First-principles data

β-Si3N4(0001) with 6.0 Si-H and 6.0 NH per nm², surface Si atom (bonded to H and 2 N, and to O of the adsorbate; 0.1 Å below the adsorbate-free surface's top heavy atom) beside reacted O3 (split into OH (with H from the slab, on Si), O (on Si) and O (on N)), coverage 0.67 × 10¹⁴ cm⁻² by r2SCAN ΔSCF on r2SCAN+rVV10 geometries (remark: its lab check passed, but had no case like this; other products may be lower) -> E<sub>B</sub>(Si 2p3/2) (adsorbate-free surface E<sub>vac</sub> = 0, calibrated to one experimental line) 104.65 eV, Si 2p3/2 binding energy shift relative to the substrate peak -0.97 eV, initial-state contribution to the Si 2p3/2 core-level shift relative to the substrate peak -1.08 eV, final-state relaxation term in BE(Si 2p3/2) − BE(substrate Si 2p3/2) 0.11 eV